First-principles data

| crystal | case | theory | lattice constant a [Å] | lattice constant c [Å] | density [g/cm³] | mean distance to the nearest neighbour [Å] | shortest distance from Nb to its first shell of neighbours [Å] | longest distance from Nb to its first shell of neighbours [Å] | experimental value |
|---|---|---|---|---|---|---|---|---|---|
| layered LiNbO$_{2}$ | +1.5% uniaxial strain along [1-100] | HSE06 | 2.919 | 10.40 | 5.761 | 2.109 | 2.120 | 2.138 | unstrained LiNbO2 (hexagonal, P63/mmc): a = 2.906, c = 10.447 Å (X-ray powder diffraction) |